Calculated properties

Crystal; Symmetry; Functional; Result
orthorhombic Mg5Y; Cmmm; PBEsol; calculated bandgap 0.00 eV
IrPt2AgAl4; Pmmm; PBEsol; cell volume per atom 14.4 Å³/atom